compound; symmetry; system; method; remark; result
lanthanum tungsten nitride La3W2N6; I4/mmm, #139; -; PBEsol; -; formation energy -1.3 eV per atom
hafnium gallium nitride Hf6Ga2N; Fm-3m, #225; -; PBEsol; -; "frequency of the highest optical mode at Γ in the computed cell 531.2 1/cm; Voigt-Reuss-Hill Poisson ratio ν_VRH 0.358; longitudinal wave velocity of the polycrystalline aggregate 3.997 km/s; transverse wave speed cT in a polycrystalline solid 1.878 km/s; θD from elastic constants 240.8 K"
FeCo5Pd; R3m; -; r2SCAN; -; net magnetic moment μ 1.7 μB/atom
NbW4Mo; Amm2; (010) surface, 9.5 Å film; r2SCAN; -; "average nearest-neighbor distance 2.604 angstrom; z_max − z_min of the slab's atomic positions 7.865 angstrom; minimum atomic pair distance r_min 2.452 angstrom"
copper cadmium gallium sulfide CuCdGaS3; Cm, #8; (010) surface plane, 7.7 Å slab; HSE06; -; calculated energy band gap 2.4 eV
CoFCl; -; neutral chlorine vacancy in a sheet, simulation box of 36 atoms; r2SCAN; doubtful: the cell isn't fully relaxed; ionisation energy 5.7 eV
intermetallic Nb2CuAl3; P6_3/mmc, #194; -; PBEsol; -; V/N 15 Å³/atom
rubidium lithium cobalt chloride Rb2LiCoCl6; P-3m1, #164; neutral chlorine vacancy, simulation box of 30 atoms; r2SCAN+rVV10; -; "total magnetization of the cell 11 μ_B; highest spin moment of any atom 2.859 μ_B"